DFT results

| formula | symmetry | system | theory | remark | result |
|---|---|---|---|---|---|
| beta-Si3N4 | P63/m | interstitial C, charge -2, no free-carrier scattering, 1e20 defects/cm³ | r2SCAN + T-matrix and Boltzmann transport | this method missed its lab check on dopants that give free carriers; the defect's scattering is probably a little low; this method makes the pure crystal's conductivity far too high | mean phonon-defect scattering rate from the force-constant change alone (2 THz) 2.5 ns⁻¹; mean phonon-defect scattering rate from the force-constant change alone (3 THz) 29 ns⁻¹; mean phonon-defect scattering rate from the force-constant change alone (4 THz) 51 ns⁻¹; mean phonon-defect scattering rate from the force-constant change alone (6 THz) 110 ns⁻¹; mean phonon-defect scattering rate from the force-constant change alone (8 THz) 130 ns⁻¹; mean phonon-defect scattering rate from the force-constant change alone (12 THz) 140 ns⁻¹ |
| zinc-blende BP | F-43m | interstitial Cl, charge +1, no free-carrier scattering, 1e20 defects/cm³ | r2SCAN + T-matrix and Boltzmann transport | this method missed its lab check on dopants that give free carriers | mean phonon-defect scattering rate from the force-constant change alone (1.5 THz) 0.033 ns⁻¹; mean phonon-defect scattering rate from the force-constant change alone (2 THz) 0.11 ns⁻¹; mean phonon-defect scattering rate from the force-constant change alone (3 THz) 0.64 ns⁻¹; mean phonon-defect scattering rate from the force-constant change alone (4 THz) 2.9 ns⁻¹; mean phonon-defect scattering rate from the force-constant change alone (6 THz) 85 ns⁻¹; mean phonon-defect scattering rate from the force-constant change alone (8 THz) 93 ns⁻¹ |
| β-Ga<sub>2</sub>O<sub>3</sub> | C2/m | Br<sub>O</sub>, threefold (two octahedral Ga neighbors) O site, charge +1, no free-carrier scattering, 1e20 defects/cm³ | HSE06 (partly with r2SCAN force constants) + T-matrix and Boltzmann transport | the same calculation in r2SCAN missed its lab check on dopants that give free carriers; the defect's scattering is probably a little low | mean phonon-defect scattering rate from the force-constant change alone (1.5 THz) 2.6 ns⁻¹; mean phonon-defect scattering rate from the force-constant change alone (2 THz) 17 ns⁻¹; mean phonon-defect scattering rate from the force-constant change alone (3 THz) 66 ns⁻¹; mean phonon-defect scattering rate from the force-constant change alone (4 THz) 88 ns⁻¹; mean phonon-defect scattering rate from the force-constant change alone (6 THz) 86 ns⁻¹ |
| 4H-SiC | - | As<sub>i</sub>, 4H polytype, neutral, 1 unpaired electron, 1e20 defects/cm³ | HSE06 (partly with r2SCAN force constants) + T-matrix and Boltzmann transport | the same calculation in r2SCAN missed its lab check; leaves out scattering by the defect's spin or reorientation; from a small supercell, whose images affect the defect strongly | mean phonon-defect scattering rate from the force-constant change alone (2 THz) 0.54 ns⁻¹; mean phonon-defect scattering rate from the force-constant change alone (3 THz) 3.0 ns⁻¹; mean phonon-defect scattering rate from the force-constant change alone (4 THz) 12 ns⁻¹; mean phonon-defect scattering rate from the force-constant change alone (6 THz) 150 ns⁻¹; mean phonon-defect scattering rate from the force-constant change alone (8 THz) 180 ns⁻¹; mean phonon-defect scattering rate from the force-constant change alone (12 THz) 110 ns⁻¹ |
| Si-I | - | Te<sub>Si</sub>, neutral, 1e20 defects/cm³ | PBEsol (partly with r2SCAN force constants) + T-matrix and Boltzmann transport | the same calculation in r2SCAN missed its lab check; rough, as its electronic state depends on the k-points; sensitive to a small gap between the defect's levels | mean phonon-defect scattering rate from the force-constant change alone (1 THz) 0.43 ns⁻¹; mean phonon-defect scattering rate from the force-constant change alone (1.5 THz) 2.7 ns⁻¹; mean phonon-defect scattering rate from the force-constant change alone (2 THz) 13 ns⁻¹; mean phonon-defect scattering rate from the force-constant change alone (3 THz) 180 ns⁻¹; mean phonon-defect scattering rate from the force-constant change alone (4 THz) 92 ns⁻¹; mean phonon-defect scattering rate from the force-constant change alone (6 THz) 96 ns⁻¹ |
| cubic AlSb | - | Ta<sub>Al</sub>, neutral, 2 unpaired electrons, 1e20 defects/cm³ | r2SCAN + T-matrix and Boltzmann transport | this method missed its lab check; leaves out scattering by the defect's spin or reorientation | mean phonon-defect scattering rate from the force-constant change alone (0.5 THz) 0.049 ns⁻¹; mean phonon-defect scattering rate from the force-constant change alone (1 THz) 1.1 ns⁻¹; mean phonon-defect scattering rate from the force-constant change alone (1.5 THz) 12 ns⁻¹; mean phonon-defect scattering rate from the force-constant change alone (2 THz) 32 ns⁻¹; mean phonon-defect scattering rate from the force-constant change alone (3 THz) 25 ns⁻¹ |
| zinc blende Ge<sub>0.5</sub>Si<sub>0.5</sub> | - | Co<sub>Ge</sub>, ordered model, neutral, 1 unpaired electron, 1e20 defects/cm³ | r2SCAN + T-matrix and Boltzmann transport | this method missed its lab check; leaves out scattering by the defect's spin or reorientation; rough, as its electronic state depends on the k-points; the real, disordered material conducts heat much less well | mean phonon-defect scattering rate from the force-constant change alone (0.5 THz) 0.24 ns⁻¹; mean phonon-defect scattering rate from the force-constant change alone (1 THz) 6.5 ns⁻¹; mean phonon-defect scattering rate from the force-constant change alone (1.5 THz) 130 ns⁻¹; mean phonon-defect scattering rate from the force-constant change alone (2 THz) 190 ns⁻¹; mean phonon-defect scattering rate from the force-constant change alone (3 THz) 66 ns⁻¹; mean phonon-defect scattering rate from the force-constant change alone (4 THz) 69 ns⁻¹ |
| ZnInGaO<sub>4</sub> | R3m | Mg<sub>i</sub>, ordered model, charge +2, no free-carrier scattering, 1e20 defects/cm³ | HSE06 (partly with r2SCAN force constants) + T-matrix and Boltzmann transport | the same calculation in r2SCAN missed its lab check on dopants that give free carriers; the defect's scattering is probably a little low; the real, disordered material conducts heat much less well | mean phonon-defect scattering rate from the force-constant change alone (0.5 THz) 0.027 ns⁻¹; mean phonon-defect scattering rate from the force-constant change alone (1 THz) 0.44 ns⁻¹; mean phonon-defect scattering rate from the force-constant change alone (1.5 THz) 3.1 ns⁻¹; mean phonon-defect scattering rate from the force-constant change alone (2 THz) 9.3 ns⁻¹ |
| sphalerite ZnTe | - | P<sub>Te</sub>, charge -1, no free-carrier scattering, 1e20 defects/cm³ | HSE06 (partly with r2SCAN force constants) + T-matrix and Boltzmann transport | the same calculation in r2SCAN missed its lab check on dopants that give free carriers; the defect's scattering is probably a little low | mean phonon-defect scattering rate from the force-constant change alone (0.5 THz) 0.015 ns⁻¹; mean phonon-defect scattering rate from the force-constant change alone (1 THz) 0.52 ns⁻¹; mean phonon-defect scattering rate from the force-constant change alone (1.5 THz) 8.2 ns⁻¹; mean phonon-defect scattering rate from the force-constant change alone (2 THz) 25 ns⁻¹ |
| diamond-cubic Ge | - | Cr<sub>i</sub>, charge +1, 5 unpaired electrons, no free-carrier scattering, 1e20 defects/cm³ | HSE06 (partly with r2SCAN force constants) + T-matrix and Boltzmann transport | the same calculation in r2SCAN missed its lab check on dopants that give free carriers; leaves out scattering by the defect's spin or reorientation | mean phonon-defect scattering rate from the force-constant change alone (0.5 THz) 0.011 ns⁻¹; mean phonon-defect scattering rate from the force-constant change alone (1 THz) 0.17 ns⁻¹; mean phonon-defect scattering rate from the force-constant change alone (1.5 THz) 1.1 ns⁻¹; mean phonon-defect scattering rate from the force-constant change alone (2 THz) 16 ns⁻¹; mean phonon-defect scattering rate from the force-constant change alone (3 THz) 17 ns⁻¹; mean phonon-defect scattering rate from the force-constant change alone (4 THz) 32 ns⁻¹ |
| wurtzite ZnO | - | Ce<sub>Zn</sub>, charge +2, no free-carrier scattering, 1e20 defects/cm³ | PBEsol (partly with r2SCAN force constants) + T-matrix and Boltzmann transport | the same calculation in r2SCAN missed its lab check on dopants that give free carriers; the defect's scattering is probably a little low | mean phonon-defect scattering rate from the force-constant change alone (1.5 THz) 52 ns⁻¹; mean phonon-defect scattering rate from the force-constant change alone (2 THz) 86 ns⁻¹; mean phonon-defect scattering rate from the force-constant change alone (3 THz) 71 ns⁻¹; mean phonon-defect scattering rate from the force-constant change alone (4 THz) 47 ns⁻¹ |
| rutile SnO<sub>2</sub> | P4<sub>2</sub>/mnm | Ni<sub>i</sub>, charge +2, 2 unpaired electrons, no free-carrier scattering, 1e20 defects/cm³ | r2SCAN + T-matrix and Boltzmann transport | this method missed its lab check on dopants that give free carriers; the defect's scattering is probably a little low; leaves out scattering by the defect's spin or reorientation | mean phonon-defect scattering rate from the force-constant change alone (1.5 THz) 1.8 ns⁻¹; mean phonon-defect scattering rate from the force-constant change alone (2 THz) 6.8 ns⁻¹; mean phonon-defect scattering rate from the force-constant change alone (3 THz) 45 ns⁻¹; mean phonon-defect scattering rate from the force-constant change alone (4 THz) 64 ns⁻¹; mean phonon-defect scattering rate from the force-constant change alone (6 THz) 100 ns⁻¹; mean phonon-defect scattering rate from the force-constant change alone (8 THz) 120 ns⁻¹ |
| MgO | Fm-3m | Al<sub>i</sub>, charge +1, no free-carrier scattering, 1e20 defects/cm³ | r2SCAN + T-matrix and Boltzmann transport | this method missed its lab check on dopants that give free carriers; the defect's scattering is probably a little low | mean phonon-defect scattering rate from the force-constant change alone (2 THz) 11 ns⁻¹; mean phonon-defect scattering rate from the force-constant change alone (3 THz) 99 ns⁻¹; mean phonon-defect scattering rate from the force-constant change alone (4 THz) 370 ns⁻¹; mean phonon-defect scattering rate from the force-constant change alone (6 THz) 320 ns⁻¹; mean phonon-defect scattering rate from the force-constant change alone (8 THz) 310 ns⁻¹; mean phonon-defect scattering rate from the force-constant change alone (12 THz) 320 ns⁻¹ |
| wurtzite GaN | - | Ta<sub>i</sub>, charge +3, no free-carrier scattering, 1e20 defects/cm³ | r2SCAN + T-matrix and Boltzmann transport | this method missed its lab check on dopants that give free carriers; the defect's scattering is probably a little low | mean phonon-defect scattering rate from the force-constant change alone (1 THz) 1.4 ns⁻¹; mean phonon-defect scattering rate from the force-constant change alone (1.5 THz) 12 ns⁻¹; mean phonon-defect scattering rate from the force-constant change alone (2 THz) 110 ns⁻¹; mean phonon-defect scattering rate from the force-constant change alone (3 THz) 120 ns⁻¹; mean phonon-defect scattering rate from the force-constant change alone (4 THz) 150 ns⁻¹; mean phonon-defect scattering rate from the force-constant change alone (6 THz) 150 ns⁻¹ |